| Compound | Functional | Adsorption energy of oxygen at a coverage of 1/4 ML [eV] | Differential E<sub>ad</sub> of O (θ from 1/4 to 1/2 ML) [eV] | Differential O chemisorption energy (1/2 → 1 ML) [eV] | O–surface stretching frequency at 1/4 ML [cm⁻¹] |
|---|---|---|---|---|---|
| O/Nb(110) (ε = +1%) | PET-MAD (a learned potential) | -5.86 | -5.71 | -5.20 | 479 |